- polar orthorhombic HfO2 (space group Pca21), Sr_{Hf}–V_{O} pair, charge +1, spin 1/2, on the O site with 3 Hf at a mean 2.10 Å, about C1 symmetry, nucleus: O with 3 Hf at 2.07 to 2.81 Å, 1 O at 2.19 Å and 1 Sr at 2.67 Å, with the most spin: DD-PBE0 on HSE06 geometries (remark: this charge is never the stable one; the electron may be partly the host's own) isotropic ¹⁷O hyperfine coupling a -48.8 MHz, axial ¹⁷O hyperfine coupling b (A∥ = a + 2b) -80.5 MHz, quadrupole coupling eQVzz/h of ¹⁷O -8.68 MHz, net spin on the atom (in its Voronoi cell) 0.508 electrons
- α-Al2O3 (space group R-3c), Cl_{O}–Zn_{Al} pair, charge +1, spin 1/2, about C1 symmetry, nucleus: O with 4 Al at 1.88 to 2.05 Å, 2.39 Å from the atom with the most spin: DD-PBE0 on HSE06 geometries isotropic ¹⁷O hyperfine coupling a -30.6 MHz, axial ¹⁷O hyperfine coupling b (A∥ = a + 2b) -27.8 MHz, quadrupole coupling eQVzz/h of ¹⁷O -1.11 MHz, net spin on the atom (in its Voronoi cell) 0.157 electrons
- monoclinic ZrO2 (space group P21/c), Y_{Zr} center, charge +1, spin 1, about C1 symmetry, nucleus: O with 3 Zr at 2.09 to 2.40 Å and 1 O at 2.26 Å, 2.68 Å from the atom with the most spin: PBEsol on HSE06 geometries (remark: a lower, rearranged state exists) isotropic ¹⁷O hyperfine coupling a -22.1 MHz, axial ¹⁷O hyperfine coupling b (A∥ = a + 2b) -27.4 MHz, quadrupole coupling eQVzz/h of ¹⁷O -5.61 MHz, net spin on the atom (in its Voronoi cell) 0.508 electrons